Computed values

silanol-terminated SiO₂ (α-cristobalite, (101) face) with 4.9 single ≡Si–OH sites per nm², adsorbed product of the step O-InEt2* + O3 → O-InEt(OOOEt)* (earlier: InEt3 binds at O-H and loses Et as C2H6), coverage 0.61 × 10¹⁴ cm⁻² / r2SCAN on r2SCAN+rVV10 geometries (remark: the product may have lower forms) / shift of the vacuum level by the adsorbate (relative to the adsorbate-free surface) -0.24 eV